DFT results

a-InGaZnO (In:Ga:Zn = 3:1:1), In atom (bonded to 5 O; 3.00 Å from the defect) at interstitial H (charge -1; as H on metal; nearest metals In at 1.8 Å, In at 2.3 Å, In at 2.7 Å, In at 3.0 Å and Ga at 3.2 Å) by r2SCAN (remark: not checked against measurements; a learned potential made the glass; usually not the lowest form at this charge; without the cell's charged background, about 0.2 eV higher per unit of positive charge; with the core hole its sign may differ) -> initial-state In 1s binding-energy shift (relative to its element's mean in the defect-free film) -0.10 eV, initial-state In 1s binding-energy shift (relative to the same atom without the defect) -0.17 eV
amorphous In-Zn oxide (In:Zn = 1:1), In atom (bonded to 6 O; to 5 O without the defect; 3.77 Å from the defect) at an O vacancy (charge +2; the missing O was bonded to 3 In and 1 Zn; nearest metals In at 2.0 Å, Zn at 2.2 Å, In at 2.4 Å, In at 2.5 Å and In at 3.5 Å) by LAK on r²SCAN geometries (remark: such values missed their lab check, which had only other elements; a learned potential made the glass) -> quadrupole coupling C_Q of ¹¹⁵In 193 MHz
a single F adatom on Ir(110) by PBEsol (remark: the same calculation in r2SCAN+rVV10 missed its lab check on barriers) -> hopping diffusion barrier in the easiest direction 0.205 eV
extra O atom at an interstitial site near the amorphous Al2O3/amorphous InGaZn4O7 interface, 0.7 Å into the amorphous Al2O3 from interface 1, bonded to 1 Al + 3 Zn at charge +1, bonded to 1 Al + 1 Ga + 1 Zn at charge -2 by TASK (remark: one site in one model; one charge is only metastable; the glass itself may hold the carrier; the defect moves or rebonds away from this site; not converged with the cell's size; the same calculation in HSE06 missed its lab check) -> transition level above valence band of amorphous InGaZn4O7 (0/-1) -0.14 eV
In-doped polar orthorhombic ZrO2 (Pca2₁) with In on 6.25% of cation sites and charge-compensating vacancies on 1.56% of O sites, Zr30In2O63 SQS (one configuration), (001) film strained biaxially by +2%, collective polarization reversal with role reversal of polar and spacer layers by LDA (remark: not checked against measurements) -> energy of the reversed state relative to the start, with the dopants left in place 6.6 meV per formula unit, spontaneous polarization (half the charge switched along c) 47.0 μC/cm²
a-InGaZnO (In:Ga:Zn = 3:2:1), In atom (bonded to 6 O; 3.00 Å from the defect) at interstitial H (charge -1; as H on metal; nearest metals Zn at 1.8 Å, In at 1.9 Å, Ga at 2.6 Å, Ga at 3.0 Å and In at 3.0 Å) by HSE06 on r²SCAN geometries (remark: such values missed their lab check, which had only other elements; a learned potential made the glass; usually not the lowest form at this charge) -> quadrupole coupling C_Q of ¹¹⁵In -146 MHz
rhombohedral YOF (space group R-3m, #166), substitutional Er on the Y site by r²SCAN with HSE06 band edges (remark: the carriers may be the host's own; a further charge may be stable) -> highest stable charge 0.00 e
a-InZnO (In:Zn = 1:3), O atom (of those within 4 Å) whose 1s level changes most at an O vacancy holding one H (charge -1; with two electrons trapped on metals) by LAK ΔSCF on r²SCAN geometries (remark: not checked against measurements; a learned potential made the glass; without the cell's charged background, about 0.2 eV higher per unit of positive charge; most sites may ionize in a larger cell; some sites aren't minima in HSE06; some sites include a lasting rearrangement of the glass; most sites are probably less stable than at charge +1) -> core-level O 1s binding-energy shift (relative to its element's mean in the defect-free film, mean over the 3 sites where it's bonded to 3 Zn) -0.76 eV, core-level O 1s binding-energy shift (relative to its element's mean in the defect-free film, mean over the 5 sites where it's bonded to 4 Zn) -0.26 eV